Calculated properties

crystal; space group; system; functional; remark; result
Ti3FePdNi3; P4mm, No. 99; lattice fixed to that of Mn3FePdNi3; DFT-PBEsol; -; "average DOS within approximately ±0.2 eV of the Fermi level 1.228 states/eV per atom; spin polarisation near the Fermi level -12.45 %; largest atomic spin magnetic moment 2.759 μB"
Ag2S3; R-3m; at 2.5 GPa; HISS; -; average DOS within approximately ±0.2 eV of the Fermi level 0.288 states/eV per atom
Ni5S; P-1, No. 2; lattice fixed to that of Pd5S; HISS; doubtful: the cells may differ in a second way, such as a distortion that only some of them made, so their differences needn't come from the stated change; "average DOS within approximately ±0.2 eV of the Fermi level 0.193 states/eV per atom; spin polarisation near the Fermi level -1.92 %; largest atomic spin magnetic moment 0.962 μB"
Pd6Cu2B; Fm-3m; +3% biaxial strain in the (001) plane, other dimensions held; DFT (LDA); -; average DOS within approximately ±0.2 eV of the Fermi level 0.625 states/eV per atom
SrYMg4Ir2; Amm2; -; DFT-r2SCAN; -; average DOS within approximately ±0.2 eV of the Fermi level 0.524 states/eV per atom
GaSb2Se; R3m; -; DFT-r2SCAN; doubtful: it relaxed to a cell whose proportions differ from the given one's by over 8%; "average DOS within approximately ±0.2 eV of the Fermi level 0.387 states/eV per atom; average vF 5.062 10⁵ m/s; energy difference ΔE with respect to the C2/m phase 82.89 meV per atom"
Zn3CuO4; P-43m, No. 215; -; DFT-r2SCAN; doubtful: the average over energy may be far from the value at the Fermi level itself, and can even change the other way; average DOS within approximately ±0.2 eV of the Fermi level 0.599 states/eV per atom
RhLi7; Fm-3m, No. 225; sheared by +1.12% between the [001] and [110] axes; DFT-r2SCAN; -; "average DOS within approximately ±0.2 eV of the Fermi level 0.374 states/eV per atom; strain-induced change in total energy 0.322 meV per atom; shear stress 0.226 GPa"
orthorhombic copper germanium selenide; -; -; AM05; -; average DOS within approximately ±0.2 eV of the Fermi level 0.173 states/eV per atom
HfTi5Sn2O; Cm, No. 8; lattice fixed to that of Ti5CrSn2O; DFT-PBEsol; -; average DOS within approximately ±0.2 eV of the Fermi level 0.797 states/eV per atom
Ti3HfCN3; P4/mmm, No. 123; -; DFT-HSE06; -; "average DOS within approximately ±0.2 eV of the Fermi level 0.294 states/eV per atom; GH 200.6 GPa; aggregate Young's modulus Y (VRH) 489.1 GPa; single-crystal elastic constant C11 593.4 GPa; single-crystal elastic constant C12 157.2 GPa; single-crystal elastic constant C13 140.7 GPa"
MnCoBi3; Cmmm, No. 65; -; SOGGA11; -; "average DOS within approximately ±0.2 eV of the Fermi level 0.658 states/eV per atom; spin polarisation near the Fermi level -12.22 %; largest atomic spin magnetic moment 3.666 μB"